{"compound": "Cd1 Mg3 Se3 Te1", "space_group": "R3m", "method": "DFT (PBEsol)", "stiffness matrix element C13 [GPa]": 31.75, "stiffness matrix element C33 [GPa]": 72.42, "stiffness matrix element C44 [GPa]": 12.28, "Poisson's ratio (Voigt–Reuss–Hill average)": 0.359, "speed of sound (longitudinal, polycrystalline) [km/s]": 3.977, "isotropic aggregate VS [km/s]": 1.867}
{"compound": "B2 N1 P1", "space_group": "P-4m2", "method": "vdW-DF2", "stiffness matrix element C13 [GPa]": 90.81, "stiffness matrix element C33 [GPa]": 455.5, "stiffness matrix element C44 [GPa]": 183.3, "Poisson's ratio (Voigt–Reuss–Hill average)": 0.149, "empirically predicted hardness HV [GPa]": 28.58, "speed of sound (longitudinal, polycrystalline) [km/s]": 12.22}
{"compound": "In1 Rh1 Te2", "space_group": "R-3m", "method": "r2SCAN meta-GGA", "stiffness matrix element C13 [GPa]": 27.65, "stiffness matrix element C33 [GPa]": 58.79, "stiffness matrix element C44 [GPa]": 2.33, "direction-averaged Drude plasma frequency [eV]": 3.926, "free-carrier plasma energy in the ab plane [eV]": 4.725, "ħω_p,c [eV]": 1.261}
{"compound": "TaRuRh2", "space_group": "P4/mmm", "method": "DFT (PBEsol)", "stiffness matrix element C13 [GPa]": 215.8, "stiffness matrix element C33 [GPa]": 463.9, "stiffness matrix element C44 [GPa]": 211.8, "Poisson's ratio (Voigt–Reuss–Hill average)": 0.267, "speed of sound (longitudinal, polycrystalline) [km/s]": 6.031, "isotropic aggregate VS [km/s]": 3.402}
{"compound": "Mg1 O4 Sr1 Zn2", "space_group": "I-42m", "method": "DFT (PBEsol)", "stiffness matrix element C13 [GPa]": 89.18, "stiffness matrix element C33 [GPa]": 76.42, "stiffness matrix element C44 [GPa]": 42.06, "Poisson's ratio (Voigt–Reuss–Hill average)": 0.339, "speed of sound (longitudinal, polycrystalline) [km/s]": 5.397, "isotropic aggregate VS [km/s]": 2.665}
{"compound": "Hf1 O8 Pb1 Si2", "space_group": "I-4m2", "method": "DFT (PBEsol)", "stiffness matrix element C13 [GPa]": 134.4, "stiffness matrix element C33 [GPa]": 422.8, "stiffness matrix element C44 [GPa]": 83.37, "Poisson's ratio (Voigt–Reuss–Hill average)": 0.308, "speed of sound (longitudinal, polycrystalline) [km/s]": 6.543, "isotropic aggregate VS [km/s]": 3.446}
{"compound": "Mg1 P2 Zr1", "space_group": "R-3m", "method": "DFT (PBEsol)", "stiffness matrix element C13 [GPa]": 67.58, "stiffness matrix element C33 [GPa]": 140.9, "stiffness matrix element C44 [GPa]": 50.96, "Poisson's ratio (Voigt–Reuss–Hill average)": 0.277, "speed of sound (longitudinal, polycrystalline) [km/s]": 6.391, "isotropic aggregate VS [km/s]": 3.551}
{"compound": "Hf1 S5 Se1 Sn2", "space_group": "P3m1", "method": "rVV10", "stiffness matrix element C13 [GPa]": 14.60, "stiffness matrix element C33 [GPa]": 35.88, "stiffness matrix element C44 [GPa]": 9.90, "Poisson's ratio (Voigt–Reuss–Hill average)": 0.254}
{"compound": "NbPd2Al", "space_group": "P4/mmm", "method": "HSE06 hybrid DFT", "stiffness matrix element C13 [GPa]": 166.4, "stiffness matrix element C33 [GPa]": 248.5, "stiffness matrix element C44 [GPa]": 112.6, "Poisson's ratio (Voigt–Reuss–Hill average)": 0.329, "speed of sound (longitudinal, polycrystalline) [km/s]": 5.578, "isotropic aggregate VS [km/s]": 2.817}
{"compound": "Mg5S2Se2Te", "space_group": "R3m", "method": "DFT (PBEsol)", "stiffness matrix element C13 [GPa]": 33.15, "stiffness matrix element C33 [GPa]": 75.84, "stiffness matrix element C44 [GPa]": 12.05, "Poisson's ratio (Voigt–Reuss–Hill average)": 0.359, "speed of sound (longitudinal, polycrystalline) [km/s]": 4.723, "isotropic aggregate VS [km/s]": 2.213}
{"compound": "Cl6 Ge1 Hg1", "space_group": "R-3", "method": "optB88-vdW", "stiffness matrix element C13 [GPa]": 24.06, "stiffness matrix element C33 [GPa]": 63.01, "stiffness matrix element C44 [GPa]": 6.69, "Poisson's ratio (Voigt–Reuss–Hill average)": 0.373, "speed of sound (longitudinal, polycrystalline) [km/s]": 3.326, "isotropic aggregate VS [km/s]": 1.496}
{"compound": "LaLuCu2O2S2", "space_group": "P4mm", "method": "DFT (PBEsol)", "stiffness matrix element C13 [GPa]": 68.11, "stiffness matrix element C33 [GPa]": 125.1, "stiffness matrix element C44 [GPa]": 14.30, "Poisson's ratio (Voigt–Reuss–Hill average)": 0.356, "speed of sound (longitudinal, polycrystalline) [km/s]": 4.377, "isotropic aggregate VS [km/s]": 2.068}
{"compound": "Al1 As1 Ca1 O1", "space_group": "P63mc", "method": "DFT (PBEsol)", "stiffness matrix element C13 [GPa]": 40.92, "stiffness matrix element C33 [GPa]": 108.5, "stiffness matrix element C44 [GPa]": 41.50, "Poisson's ratio (Voigt–Reuss–Hill average)": 0.250, "speed of sound (longitudinal, polycrystalline) [km/s]": 5.997, "isotropic aggregate VS [km/s]": 3.461}
{"compound": "Na1 Sb1 Te2", "space_group": "R3m", "method": "DFT (PBEsol)", "stiffness matrix element C13 [GPa]": 18.75, "stiffness matrix element C33 [GPa]": 52.71, "stiffness matrix element C44 [GPa]": 10.24, "Poisson's ratio (Voigt–Reuss–Hill average)": 0.306, "speed of sound (longitudinal, polycrystalline) [km/s]": 3.078, "isotropic aggregate VS [km/s]": 1.628}
{"compound": "MgBeZn2S4", "space_group": "R3m", "method": "DFT (PBEsol)", "stiffness matrix element C13 [GPa]": 45.68, "stiffness matrix element C33 [GPa]": 148.6, "stiffness matrix element C44 [GPa]": 23.87, "Poisson's ratio (Voigt–Reuss–Hill average)": 0.322, "speed of sound (longitudinal, polycrystalline) [km/s]": 5.976, "isotropic aggregate VS [km/s]": 3.061}
{"compound": "Br1 La1 O4 Sb2", "space_group": "P4/mmm", "method": "DFT (PBEsol)", "stiffness matrix element C13 [GPa]": 33.54, "stiffness matrix element C33 [GPa]": 85.65, "stiffness matrix element C44 [GPa]": 20.36, "Poisson's ratio (Voigt–Reuss–Hill average)": 0.282, "speed of sound (longitudinal, polycrystalline) [km/s]": 4.348, "isotropic aggregate VS [km/s]": 2.394}
{"compound": "Mn2CoAl3", "space_group": "P4/mmm", "method": "DFT (PBEsol)", "stiffness matrix element C13 [GPa]": 119.5, "stiffness matrix element C33 [GPa]": 163.4, "stiffness matrix element C44 [GPa]": 142.9, "maximum atom-resolved spin moment [μB]": 2.278, "Poisson's ratio (Voigt–Reuss–Hill average)": 0.238, "speed of sound (longitudinal, polycrystalline) [km/s]": 7.043}
{"compound": "Al6NP5", "space_group": "P3m1", "method": "DFT (PBEsol)", "stiffness matrix element C13 [GPa]": 54.06, "stiffness matrix element C33 [GPa]": 194.3, "stiffness matrix element C44 [GPa]": 39.62, "Poisson's ratio (Voigt–Reuss–Hill average)": 0.309, "empirically predicted hardness HV [GPa]": 6.180, "speed of sound (longitudinal, polycrystalline) [km/s]": 7.777}
{"compound": "Ni1 Pt1 Sn2", "space_group": "P-3m1", "method": "HSE06 hybrid DFT", "stiffness matrix element C13 [GPa]": 90.07, "stiffness matrix element C33 [GPa]": 254.1, "stiffness matrix element C44 [GPa]": 75.00, "Poisson's ratio (Voigt–Reuss–Hill average)": 0.331, "speed of sound (longitudinal, polycrystalline) [km/s]": 4.276, "isotropic aggregate VS [km/s]": 2.151}
{"compound": "As1 Sc2 Se1", "space_group": "P4/mmm", "method": "DFT (PBEsol)", "stiffness matrix element C13 [GPa]": 26.64, "stiffness matrix element C33 [GPa]": 229.4, "stiffness matrix element C44 [GPa]": 42.11, "direction-averaged Drude plasma frequency [eV]": 4.702, "free-carrier plasma energy in the ab plane [eV]": 4.655, "ħω_p,c [eV]": 4.794}
{"compound": "Br2 Cl1 In2 Rb1", "space_group": "I4/mmm", "method": "HSE06 hybrid DFT", "stiffness matrix element C13 [GPa]": 7.20, "stiffness matrix element C33 [GPa]": 31.81, "stiffness matrix element C44 [GPa]": 2.85, "Poisson's ratio (Voigt–Reuss–Hill average)": 0.337}
{"compound": "C1 Ga1 Mo2", "space_group": "P-6m2", "method": "DFT (PBEsol)", "stiffness matrix element C13 [GPa]": 137.5, "stiffness matrix element C33 [GPa]": 428.9, "stiffness matrix element C44 [GPa]": 177.6, "direction-averaged Drude plasma frequency [eV]": 4.504, "free-carrier plasma energy in the ab plane [eV]": 5.054, "ħω_p,c [eV]": 3.124}
{"compound": "H2 I1 Lu1", "space_group": "R-3m", "method": "rVV10", "stiffness matrix element C13 [GPa]": 9.34, "stiffness matrix element C33 [GPa]": 54.39, "stiffness matrix element C44 [GPa]": 8.64, "Poisson's ratio (Voigt–Reuss–Hill average)": 0.270}
{"compound": "Ca2 O6 Sb1 Y1", "space_group": "R3", "method": "DFT (PBEsol)", "stiffness matrix element C13 [GPa]": 93.40, "stiffness matrix element C33 [GPa]": 170.9, "stiffness matrix element C44 [GPa]": 77.94, "Poisson's ratio (Voigt–Reuss–Hill average)": 0.286, "speed of sound (longitudinal, polycrystalline) [km/s]": 6.932, "isotropic aggregate VS [km/s]": 3.792}
{"compound": "B6PAs3Sb2", "space_group": "P3m1", "method": "DFT (PBEsol)", "stiffness matrix element C13 [GPa]": 28.96, "stiffness matrix element C33 [GPa]": 349.3, "stiffness matrix element C44 [GPa]": 92.29, "Poisson's ratio (Voigt–Reuss–Hill average)": 0.159, "empirically predicted hardness HV [GPa]": 17.20, "speed of sound (longitudinal, polycrystalline) [km/s]": 7.244}
{"compound": "ScSbO3", "space_group": "R3m", "method": "DFT (PBEsol)", "stiffness matrix element C13 [GPa]": 44.40, "stiffness matrix element C33 [GPa]": 105.2, "stiffness matrix element C44 [GPa]": 23.89, "Poisson's ratio (Voigt–Reuss–Hill average)": 0.325, "speed of sound (longitudinal, polycrystalline) [km/s]": 5.194, "isotropic aggregate VS [km/s]": 2.644}
{"compound": "Al1 As1 S1 Zn1", "space_group": "R3m", "method": "DFT (PBEsol)", "stiffness matrix element C13 [GPa]": 40.27, "stiffness matrix element C33 [GPa]": 140.5, "stiffness matrix element C44 [GPa]": 32.48, "Poisson's ratio (Voigt–Reuss–Hill average)": 0.282, "speed of sound (longitudinal, polycrystalline) [km/s]": 5.575, "isotropic aggregate VS [km/s]": 3.072}
{"compound": "Hf1 In2 Zn1", "space_group": "I-4m2", "method": "HISS", "stiffness matrix element C13 [GPa]": 52.45, "stiffness matrix element C33 [GPa]": 147.6, "stiffness matrix element C44 [GPa]": 51.90, "Poisson's ratio (Voigt–Reuss–Hill average)": 0.260, "speed of sound (longitudinal, polycrystalline) [km/s]": 4.093, "isotropic aggregate VS [km/s]": 2.332}
{"compound": "As1 Na1 Sn1", "space_group": "P3m1", "method": "DFT (PBEsol)", "stiffness matrix element C13 [GPa]": 13.71, "stiffness matrix element C33 [GPa]": 39.03, "stiffness matrix element C44 [GPa]": 10.21, "Poisson's ratio (Voigt–Reuss–Hill average)": 0.263, "speed of sound (longitudinal, polycrystalline) [km/s]": 3.396, "isotropic aggregate VS [km/s]": 1.925}
{"compound": "Hf2 Pt1 S2 Se4", "space_group": "P3m1", "method": "r2SCAN+rVV10", "stiffness matrix element C13 [GPa]": 12.48, "stiffness matrix element C33 [GPa]": 34.82, "stiffness matrix element C44 [GPa]": 13.17, "Poisson's ratio (Voigt–Reuss–Hill average)": 0.217}
{"compound": "Be2 Cd1 Te5 Zn2", "space_group": "I-4m2", "method": "HSE06 hybrid DFT", "stiffness matrix element C13 [GPa]": 38.42, "stiffness matrix element C33 [GPa]": 79.59, "stiffness matrix element C44 [GPa]": 31.77, "Poisson's ratio (Voigt–Reuss–Hill average)": 0.278, "speed of sound (longitudinal, polycrystalline) [km/s]": 3.960, "isotropic aggregate VS [km/s]": 2.195}
{"compound": "Al2 Co3 Si1", "space_group": "P4/mmm", "method": "DFT (PBEsol)", "stiffness matrix element C13 [GPa]": 158.8, "stiffness matrix element C33 [GPa]": 277.6, "stiffness matrix element C44 [GPa]": 144.2, "maximum atom-resolved spin moment [μB]": 0.490, "Poisson's ratio (Voigt–Reuss–Hill average)": 0.278, "speed of sound (longitudinal, polycrystalline) [km/s]": 7.278}